First-principles data

Compound	Symmetry	Method	Formation energy [eV per atom]
Pd5ZnSe	P4/mmm	HSE06	-0.5